Calculated properties

| crystal | space group | functional | remark | formation energy [eV per atom] |
|---|---|---|---|---|
| Si$_3$C$_2$ | Imm2 | rev-vdW-DF2 | - | 0.44 |
| intermetallic Mn$_3$Co$_3$Ga$_2$ | R-3m | PBE | doubtful | -0.14 |